Q: What does PBE give for MgLi6O4 in P63mc, no. 186?
A: The harmonic mean of the directional hole effective masses is 1.518 mₑ.

Q: What does PBEsol give for CsO3Cl in Pnma, no. 62 (under biaxial strain of +3.6% in the (001) plane)?
A: The harmonic mean of the directional hole effective masses is 4.391 mₑ, the energy relative to the unstrained structure is 1.184 meV per atom and the average in-plane normal stress (+ tensile, − compressive) is 0.344 GPa.

Q: What does PBE give for α-Rh2O3 (under biaxial strain of +1% in the (0001) plane)?
A: The harmonic mean of the directional hole effective masses is 2.067 mₑ, the energy relative to the unstrained structure is 2.054 meV per atom and the average in-plane normal stress (+ tensile, − compressive) is 3.052 GPa.

Task: estimate the PBEsol result for ZnMgSSe in P3m1, no. 156 (under 1.5 GPa pressure).
Answer: harmonic mean of the directional hole effective masses 0.395 mₑ

Q: What does RPBE give for FeAsS in P21/c (-4.5% biaxial strain in the (100) plane) (remark: doubtful)?
A: The harmonic mean of the directional hole effective masses is 0.966 mₑ.

Q: What does rev-vdW-DF2+U give for GeZr3O8 in Amm2, no. 38 (remark: doubtful)?
A: The harmonic mean of the directional hole effective masses is 1.832 mₑ.

Q: What does r2SCAN give for Cd6SeSTe4 in P3, no. 143 (+2.4% uniaxial deformation along [1-100])?
A: The harmonic mean of the directional hole effective masses is 0.263 mₑ, the energy relative to the unstrained structure is 2.126 meV per atom and the σ (uniaxial, tension positive) is 0.924 GPa.

Task: estimate the rSCAN result for BiSnSbS4 in R3m, no. 160.
Answer: harmonic mean of the directional hole effective masses 0.341 mₑ

Task: estimate the LDA result for AlInO3 in R3c, no. 161 (under biaxial strain of -0.5% in the (10-10) plane).
Answer: harmonic mean of the directional hole effective masses 2.621 mₑ, energy relative to the unstrained structure 0.494 meV per atom and average in-plane normal stress (+ tensile, − compressive) -1.631 GPa

Task: estimate the r2SCAN result for InLuLi2O4 in I-4m2, no. 119 (remark: doubtful).
Answer: harmonic mean of the directional hole effective masses 1.198 mₑ

Q: What does mBJ give for AlScYN3 in Imm2, no. 44 ((001)-plane biaxial strain: +3.6%, cell clamped out of plane)?
A: The harmonic mean of the directional hole effective masses is 0.491 mₑ.

Task: estimate the PBEsol result for AlGa7P8 in P3m1, no. 156 (under biaxial strain of -3% in the (0001) plane).
Answer: harmonic mean of the directional hole effective masses 0.293 mₑ, energy relative to the unstrained structure 24.52 meV per atom and average in-plane normal stress (+ tensile, − compressive) -6.650 GPa

Task: estimate the BLYP result for Sn2Hf4SiGeO16 in Pmmm, no. 47 (+1% uniaxial deformation along [010]).
Answer: harmonic mean of the directional hole effective masses 1.801 mₑ

Q: What does PBE give for ZnCdMgS3 in P3m1, no. 156?
A: The harmonic mean of the directional hole effective masses is 0.523 mₑ, the isotropic shear modulus μ (Hill approximation) is 21.39 GPa, the Hill-averaged Young's modulus is 57.18 GPa, the elastic stiffness constant C11 is 91.44 GPa and the elastic stiffness constant C12 is 42.41 GPa.

Task: estimate the revPBE result for GaNaK2P2 in Ibam, no. 72 (-3% uniaxial deformation along [010]) (remark: doubtful).
Answer: harmonic mean of the directional hole effective masses 2.200 mₑ

Q: What does r2SCAN give for cubic BaZrO3 in Pm-3m (-0.8% uniaxial strain along [110]) (remark: doubtful)?
A: The harmonic mean of the directional hole effective masses is 1.216 mₑ.

Task: estimate the PBE result for AlGaN2 in P3m1, no. 156 ((0001)-plane biaxial strain: -3.6%, cell clamped out of plane).
Answer: harmonic mean of the directional hole effective masses 0.715 mₑ, energy relative to the unstrained structure 46.44 meV per atom and average in-plane normal stress (+ tensile, − compressive) -19.72 GPa

Q: What does LDA give for SnSi5C6 in P3m1, no. 156 (-1.5% uniaxial deformation along [11-20])?
A: The harmonic mean of the directional hole effective masses is 0.615 mₑ, the energy relative to the unstrained structure is 3.196 meV per atom and the σ (uniaxial, tension positive) is -6.282 GPa.

Q: What does PBE+D3(BJ) give for PtZrS4 in P3m1, no. 156 (remark: doubtful)?
A: The harmonic mean of the directional hole effective masses is 1.168 mₑ.

Task: estimate the PBE+D3(BJ) result for CaAsTe3 in R-3, no. 148.
Answer: harmonic mean of the directional hole effective masses 0.396 mₑ, isotropic shear modulus μ (Hill approximation) 11.17 GPa, Hill-averaged Young's modulus 27.00 GPa, elastic stiffness constant C11 47.63 GPa and elastic stiffness constant C12 15.58 GPa

Q: What does rSCAN give for wolframite-type NbScO4 in P2/c, no. 13 (under biaxial strain of -1% in the (001) plane) (remark: doubtful)?
A: The harmonic mean of the directional hole effective masses is 1.285 mₑ.

Q: What does optB88-vdW give for BaSrTi2O6 in Fm-3m (+2.25% shear strain between [001] and [110])?
A: The harmonic mean of the directional hole effective masses is 1.148 mₑ, the energy relative to the unstrained structure is 2.455 meV per atom and the shearing stress (τ) is 2.765 GPa.

Q: What does PBE give for HfZr2GeO8 in P-4m2 (at 2.5 GPa)?
A: The harmonic mean of the directional hole effective masses is 1.399 mₑ.

Q: What does r2SCAN give for Pb2CrMoO8 in I-4m2 (remark: doubtful)?
A: The harmonic mean of the directional hole effective masses is 0.598 mₑ.